Simulation summary

rhombohedral ScZnAlO₄ (R3m, rhombohedral) by PBEsol => a-axis lattice constant 3.250 Å, c lattice constant 26.02 Å, mass per unit volume 4.213 g cm⁻³, average nearest-neighbour interatomic distance 1.971 Å, shortest interatomic distance 1.878 Å
tetragonal RuIn₃ (P4₂/mnm, tetragonal) by HSEsol => calculated energy band gap 0.62 eV
Cd2SSe (P3m1), Cu substituting for Cd (next to 1 S and 3 Se), 1 in 18 by LDA (remark: doubtful: it includes the strain energy of another functional's geometry) => energy of substitution 1.52 eV
monoclinic CrAsSe₄ (P2/m, monoclinic), 2D sheet, 2 layers thick by rev-vdW-DF2 => average nearest-neighbour interatomic distance 2.483 Å, height difference Δz between the highest and lowest atoms 8.732 Å, mean interlayer distance 5.742 Å